First-principles data

r²SCAN run on Cs5AuP2 (space group R-3m) finished: formation energy = -0.45 eV/atom
LDA run on MoRh2Zn (space group P4/mmm), (110)-oriented surface, 5.9 Å film finished: calculated band gap = 0.00 eV
r²SCAN+D3(BJ) run on TiCu2Al (space group P4mm), neutral Ti vacancy defect (Vac_Ti) (site 3 of 3), 48-atom cell finished: mean density of states in a window of roughly ±0.4 eV centred on E_F = 0.521 states/eV per atom
mTASK run on Al3P2Sb (space group Imm2), (100)-oriented surface, 12.1 Å film finished: IP = 5.66 eV